Calculated properties

Within r2SCAN+rVV10, triclinic C₉H₉F₃N₄O₄ [P-1] is found to have a n(C 2p) per atom summed over filled states of 2.2, a band center ε_2p − E_VBM of occupied C states of -6.00 eV, a n(H 1s) per atom summed over filled states of 0.6, a band center ε_1s − E_VBM of occupied H states of -5.84 eV, a n(O 2p) per atom summed over filled states of 4.6 and a band center ε_2p − E_VBM of occupied O states of -3.69 eV. Within r2SCAN+U, EuCo2(AsO4)2 [R-3] is found to have a n(Eu 5d) per atom summed over filled states of 0.6, a Eu 5d-band center vs. EF (occupied states) of -6.15 eV, a n(Eu 4f) per atom summed over filled states of 6.9, a Eu 4f-band center vs. EF (occupied states) of -0.10 eV, a n(Co 3d) per atom summed over filled states of 7.1 and a Co 3d-band center vs. EF (occupied states) of -5.52 eV. Within r2SCAN+U+rVV10, RbBaFe2Br8 [P-1] is found to have a n(Rb 4p) per atom summed over filled states of 6.0, a Rb 4p-band center vs. EF (occupied states) of -10.47 eV, a n(Ba 5p) per atom summed over filled states of 6.0, a Ba 5p-band center vs. EF (occupied states) of -12.81 eV, a n(Fe 3d) per atom summed over filled states of 6.1 and a Fe 3d-band center vs. EF (occupied states) of -5.32 eV. Within r2SCAN+U, monoclinic cesium potassium tungsten fluoride (CsK₂WF₆) [P2₁/c] is found to have a n(F 2p) per atom summed over filled states of 5.7 and a band center ε_2p − E_VBM of occupied F states of -4.83 eV. Within r2SCAN, monoclinic ordered Na₀.₅Li₁.₅ZrS₃ [C2/m] is found to have a n(Zr 4d) per atom summed over filled states of 2.6, a n(S 3p) per atom summed over filled states of 4.9 and a band center ε_3p − E_VBM of occupied S states of -1.88 eV. tetragonal yttrium ruthenium iridium carbide (YRu₂IrC) [P4/mmm] was studied in r2SCAN, where its n(C 2p) per atom summed over filled states equals 3.2 and its C 2p-band center vs. EF (occupied states) equals -6.00 eV. Within r2SCAN, Ga2GeSe [I-42d] is found to have a n(Ga 4s) per atom summed over filled states of 1.1, a band center ε_4s − E_VBM of occupied Ga states of -6.38 eV, a n(Ga 4p) per atom summed over filled states of 1.8, a n(Ge 4s) per atom summed over filled states of 1.2, a band center ε_4s − E_VBM of occupied Ge states of -8.45 eV and a n(Ge 4p) per atom summed over filled states of 3.0. Within r2SCAN, rhombohedral barium platinum gallium phosphide (Ba₂Pt₆GaP) [R-3m] is found to have a n(Ga 4p) per atom summed over filled states of 2.5, a Ga 4p-band center vs. EF (occupied states) of -3.36 eV, a n(P 3p) per atom summed over filled states of 3.7 and a P 3p-band center vs. EF (occupied states) of -5.21 eV. LaNi2GeP [P4/nmm] was studied in r2SCAN, where its n(La 5d) per atom summed over filled states equals 2.4, its n(La 4f) per atom summed over filled states equals 0.2, its La 4f-band center vs. EF (occupied states) equals -2.03 eV, its n(Ni 3d) per atom summed over filled states equals 8.9, its Ni 3d-band center vs. EF (occupied states) equals -2.06 eV and its n(Ge 4s) per atom summed over filled states equals 1.4. VCr3Al2 [P4mm] was studied in r2SCAN, where its n(V 3d) per atom summed over filled states equals 4.0, its V 3d-band center vs. EF (occupied states) equals -1.53 eV, its n(Cr 3d) per atom summed over filled states equals 5.1, its Cr 3d-band center vs. EF (occupied states) equals -2.10 eV, its n(Al 3p) per atom summed over filled states equals 2.4 and its Al 3p-band center vs. EF (occupied states) equals -3.20 eV. rhombohedral H2 K1 O4 Sb2 Te2 [R-3] was studied in r2SCAN, where its n(K 3p) per atom summed over filled states equals 6.0, its band center ε_3p − E_VBM of occupied K states equals -14.01 eV, its n(Sb 5s) per atom summed over filled states equals 1.5, its band center ε_5s − E_VBM of occupied Sb states equals -7.82 eV, its n(Sb 5p) per atom summed over filled states equals 1.6 and its band center ε_5p − E_VBM of occupied Sb states equals -5.13 eV. Within r2SCAN+rVV10, monoclinic strontium rhodium chloride (Sr₄RhCl₃) [P2/c] is found to have a n(Rh 4d) per atom summed over filled states of 9.1, a Rh 4d-band center vs. EF (occupied states) of -1.95 eV, a n(Cl 3p) per atom summed over filled states of 5.8 and a Cl 3p-band center vs. EF (occupied states) of -6.62 eV. tetragonal intermetallic Zr₂Ni₂Ga [P4/mbm] was studied in r2SCAN, where its n(Ga 4p) per atom summed over filled states equals 2.5 and its Ga 4p-band center vs. EF (occupied states) equals -2.72 eV. Rb2KU2O7 [Cmcm] was studied in r2SCAN+U, where its n(Rb 4p) per atom summed over filled states equals 5.9, its band center ε_4p − E_VBM of occupied Rb states equals -10.42 eV, its n(K 3p) per atom summed over filled states equals 6.0, its band center ε_3p − E_VBM of occupied K states equals -12.97 eV, its n(U 6d) per atom summed over filled states equals 1.7 and its band center ε_6d − E_VBM of occupied U states equals -3.95 eV. Within r2SCAN, tetragonal intermetallic LiZr₃In₄ [P4/mmm] is found to have a n(Zr 4d) per atom summed over filled states of 3.1, a Zr 4d-band center vs. EF (occupied states) of -1.59 eV, a n(In 5s) per atom summed over filled states of 1.1, an In 5s-band center vs. EF (occupied states) of -6.05 eV, a n(In 5p) per atom summed over filled states of 2.3 and an In 5p-band center vs. EF (occupied states) of -2.74 eV. Within r2SCAN+rVV10, Na2Pb3S4 [C2/m] is found to have a n(Pb 6s) per atom summed over filled states of 1.9, a band center ε_6s − E_VBM of occupied Pb states of -6.83 eV, a n(Pb 6p) per atom summed over filled states of 1.6, a n(S 3p) per atom summed over filled states of 4.9 and a band center ε_3p − E_VBM of occupied S states of -1.90 eV.